Computed values

Task: estimate the DFT-r2SCAN result for Cu2AlBTe4 in I-4.
Answer: magnetic moment 0.0 μB/atom

Q: What does DFT-r2SCAN give for Sc2ZrWReOs3 in Pmm2?
A: The magnetic moment is 0.0 μB/atom.

Q: What does DFT-r2SCAN give for CoNiGeAs in Pmn21?
A: The magnetic moment is 0.2 μB/atom.

Q: What does DFT-r2SCAN give for yttrium zirconium boride (YZrB4) in P6/mmm?
A: The magnetic moment is 0.0 μB/atom.

Task: estimate the r2SCAN+D4 result for HfTe4 in P21/m.
Answer: magnetic moment 0.0 μB/atom

Task: estimate the DFT-HSE06 result for zirconium tin oxide (ZrSn2O4) in P21/c.
Answer: magnetic moment 0.0 μB/atom

Task: estimate the DFT-r2SCAN result for AuBe5-type UNi5.
Answer: magnetic moment 0.0 μB/atom

Task: estimate the DFT-r2SCAN result for Li11Mg2Ga5Al6O24 in C2/m.
Answer: magnetic moment 0.0 μB/atom

Q: What does DFT-r2SCAN give for Ba3MgNb32O56 in Pm?
A: The magnetic moment is 0.0 μB/atom.

Q: What does DFT-r2SCAN give for LaNiZn intermetallic in P-62m?
A: The magnetic moment is 0.0 μB/atom.

Task: estimate the r2SCAN+rVV10 result for CsNaLiSb in P21/m.
Answer: magnetic moment 0.0 μB/atom

Task: estimate the DFT-r2SCAN result for Ba4RuO6 in I4/mmm (remark: the magnetic order is undecided).
Answer: magnetic moment 0.2 μB/atom